Calculated properties

HSE06 + transition-state theory with r2SCAN prefactors predicts that interstitial hydrogen in amorphous indium silicon zinc oxide (In:Si:Zn = 3:1:2) (sample #5, 145 atoms) (remark: a learned potential made the glass; the activation energy is too high, to judge by measurements on In-Ga-Zn oxides) has a log₁₀(D / cm² s⁻¹) in charge state +1 at 100 °C of -17.2, a log₁₀(D / cm² s⁻¹) in charge state +1 at 200 °C of -13.9, a log₁₀(D / cm² s⁻¹) in charge state +1 at 300 °C of -11.7 and a log₁₀(D / cm² s⁻¹) in charge state +1 at 400 °C of -10.2.